Task: estimate the harmonic transition-state theory on rev-vdW-DF2 result for CH<sub>3</sub>OH* dissociation to CH<sub>2</sub>OH* + H* on F/Mo(110) with 10.7 F atoms/nm² (slab area 1.12 × 10⁻¹⁴ cm² per cell) (remark: this method missed its lab check on clean surfaces' barriers; the layer rearranges into a lower form than its reference; the layer has a lower arrangement that the search missed; the barrier may be too high, as the path starts above the reactants' lowest state; counts from the reactant's rearranged layer; the top may be too high, as its layer is in a higher form than the reactant's).
Answer: log10 of the forward rate constant in s⁻¹ (200 °C) 2.1, log10 of the forward rate constant in s⁻¹ (300 °C) 3.9 and log10 of the forward rate constant in s⁻¹ (400 °C) 5.2

Q: What does harmonic transition-state theory on RPBE//rev-vdW-DF2 give for the surface reaction AlI* ⟶ Al* + I* on the Al/Ni-terminated NiAl(110) slab?
A: The log10 of the forward rate constant in s⁻¹ (200 °C) is 2.3, the log10 of the forward rate constant in s⁻¹ (300 °C) is 4.1, the log10 of the forward rate constant in s⁻¹ (400 °C) is 5.3, the log10 of the backward rate constant in s⁻¹ (300 °C, per site at unit coverages) is 11.5 and the log10 of the reaction probability per collision from the gas (300 °C) is 0.0.